{"compound": "Co₂Sb₃ (101̄1) surface", "space_group": "R3̄c", "system": "10.5 Å thin film", "method": "r2SCAN+rVV10", "workfunction [eV]": 4.69}
{"compound": "PtCu₂Al₂ (112̄0) surface", "space_group": "P3m1", "system": "6.1 Å thin film", "method": "DFT (PBEsol)", "workfunction [eV]": 4.69}
{"compound": "Ta5Nb2", "system": "(101) film, about 10 Å thick ({710} on the underlying cubic axes), with Ti for the outermost Ta", "method": "r2SCAN meta-GGA", "workfunction [eV]": 3.50}
{"compound": "CuIn₂AsS₂ (100) surface", "space_group": "I4̄m2", "system": "10.2 Å thin film", "method": "MS0", "workfunction [eV]": 4.40}
{"compound": "Ti3V2N4", "space_group": "C2/m", "system": "(001) surface, 6.2 Å film", "method": "BEEF-vdW", "workfunction [eV]": 4.04}
{"compound": "Co₃AgCu₂ (112̄0) surface", "space_group": "P3m1", "system": "6.4 Å thin film", "method": "DFT (PBEsol)", "workfunction [eV]": 4.49}
{"compound": "Fe₅Ni₆Cu (010) surface", "space_group": "Cmmm", "system": "5.3 Å thin film", "method": "DFT (PBEsol)", "workfunction [eV]": 4.81}
{"compound": "LaTi₂Rh₂ (100) surface", "space_group": "I4/mmm", "system": "4.3 Å thin film", "method": "r2SCAN meta-GGA", "workfunction [eV]": 3.58}
{"compound": "NbWMo", "system": "(110)-oriented film, ~8 Å slab cut parallel to {10-10} of the hexagonal parent structure, with Co occupying the outermost W sites", "method": "MS-PBEl", "workfunction [eV]": 3.61}
{"compound": "Pd8CuIn2", "system": "(100) film, about 13 Å thick (on the ordered crystal's own axes), with Ga for the outermost In", "method": "DFT (PBEsol)", "workfunction [eV]": 4.81}
{"compound": "Ti₄Rh₅Al (110) surface", "space_group": "P4/mmm", "system": "4.1 Å thin film", "method": "r2SCAN meta-GGA", "workfunction [eV]": 4.34}
{"compound": "Y₃GaSe₂ (010) surface", "space_group": "Immm", "system": "11.5 Å thin film", "method": "HSE06 hybrid DFT", "workfunction [eV]": 3.41}